wurtzite zinc(II) oxide (P6_3mc), complex of a zinc vacancy defect and an aluminum dopant on a zinc site, charge +1, spin 1, about Cs symmetry, nucleus: Zn with 4 O at 1.93 to 2.01 Å, 2.01 Å from the atom with the most spin, mean of 2 alike
functional: PBEsol on HSE06 geometries
remark: the isotropic part lacks core polarization
⁶⁷Zn Fermi contact parameter a: -7.42 MHz
⁶⁷Zn anisotropic hyperfine constant b (A∥ = a + 2b): 1.10 MHz